First-principles data

When As on Si's site at the coherent twin boundary on (111) in Si [Fd-3m] (charge 0, with its carrier, as in a heavily doped crystal) is calculated with r2SCAN (VASP) (remark: not checked against measurements), the segregation energy (on the site nearest the fault plane, negative if bound) is -0.017 eV and the segregation energy (on the lowest site near the fault, negative if bound) is -0.026 eV.
When Ca substituting for Ru at the unstable stacking fault for 1/3[11̄00] slip on (0001) in hexagonal Ru [P6₃/mmc, no. 194] is calculated with r2SCAN, the Bader charge of Ca (on the site nearest the fault plane) is 1.17 e, the distance from Ca to its nearest atom (on the site nearest the fault plane) is 2.705 Å, the Bader charge of Ca (far from the fault) is 1.14 e, the distance from Ca to its nearest atom (far from the fault) is 2.742 Å and the relaxation volume (far from the fault) is 7.8 Å³.